Computed values

Q: What does scalar-relativistic r2SCAN give for the H + Br system (two neutral atoms in free space) (lowest electronic state found, positive when Br carries the partial positive charge)?
A: The electric dipole moment at an internuclear distance of 1.2 Å is -0.73 D.

Task: estimate the rev-vdW-DF2 result for gaseous Ti(C4H12AsClN2)(NMe2)Cl3 (C4H12AsClN2 has SMILES CN(C)[As](Cl)N(C)C) (from the crystal with space group P21/c, 4 formula units per primitive cell).
Answer: dipole moment 3.30 D, d_avg(Ti–Cl) 2.315 Å, d_avg(Ti–N) 2.244 Å and d_avg(Ti–As) 3.150 Å

Task: estimate the ωB97M-V without VV10//ωB97X-D3(BJ) result for gaseous ZrF2Cl2 (name: dichlorodifluorozirconium).
Answer: dipole moment 0.04 D

Q: What does rev-vdW-DF2 give for gaseous AlC8F3H15NO, the monomer of Al2(C6H9F3NO)2(Me)4 (C6H9F3NO has SMILES CC(C)(C)N=C([O-])C(F)(F)F) (from the crystal with space group P21/c, 2 formula units per primitive cell, an ordered model of a disordered crystal)?
A: The dipole moment is 3.25 D.

Q: What does ωB97M-V without VV10//ωB97X-D3(BJ) give for gaseous Mo(PH3) (name: (phosphine)molybdenum) (remark: a species has a lower, rearranged form)?
A: The dipole moment is 3.95 D.

Q: What does scalar-relativistic r2SCAN give for an isolated pair of neutral Hf and Bi atoms (lowest electronic state found, positive if the Bi end is positive)?
A: The electric dipole moment at an internuclear distance of 1 Å is -4.80 D, the electric dipole moment at an internuclear distance of 1.1 Å is -1.70 D, the electric dipole moment at an internuclear distance of 1.2 Å is -2.16 D, the electric dipole moment at an internuclear distance of 1.3 Å is -2.35 D, the electric dipole moment at an internuclear distance of 1.4 Å is -2.25 D and the electric dipole moment at an internuclear distance of 1.5 Å is -0.73 D.

Q: What does ωB97M-V without VV10//ωB97X-D3(BJ) give for gaseous Ni(C2H4)(CO)2 (name: dicarbonyl(ethylene)nickel)?
A: The dipole moment is 0.88 D.

Task: estimate the scalar-relativistic r2SCAN result for the Be + Tl system (two neutral atoms in free space) (lowest electronic state found, positive when Tl carries the partial positive charge).
Answer: electric dipole moment at an internuclear distance of 0.45 Å -0.55 D, electric dipole moment at an internuclear distance of 0.5 Å -0.57 D, electric dipole moment at an internuclear distance of 0.6 Å -1.15 D, electric dipole moment at an internuclear distance of 0.7 Å -1.34 D, electric dipole moment at an internuclear distance of 0.8 Å -0.52 D and electric dipole moment at an internuclear distance of 0.9 Å 0.02 D

Task: estimate the ωB97M-V without VV10//ωB97X-D3(BJ) result for gaseous PtBr2(CO) (name: dibromo(carbonyl)platinum).
Answer: dipole moment 0.81 D

Task: estimate the scalar-relativistic r2SCAN result for the Ge + Nb system (two neutral atoms in free space) (lowest electronic state found, positive when Nb carries the partial positive charge).
Answer: electric dipole moment at an internuclear distance of 2.2 Å 2.67 D

Task: estimate the ωB97M-V without VV10//ωB97X-D3(BJ) result for gaseous InEt2(hmds) (name: (bis(trimethylsilyl)amido)diethylindium (INCA-1)).
Answer: dipole moment 1.42 D

Q: What does PBE0-D3(BJ) give for gaseous W(C6H6)(CO)3?
A: The dipole moment is 6.10 D, the highest occupied molecular orbital (HOMO) energy is -6.12 eV, the theoretical HOMO-LUMO energy gap is 4.60 eV, the ZPE correction to the electronic energy is 336.1 kJ/mol, the standard molar entropy at 298 K is 453 J/(mol K) and the harmonic vibrational frequency of the most intense IR band is 2025 cm⁻¹.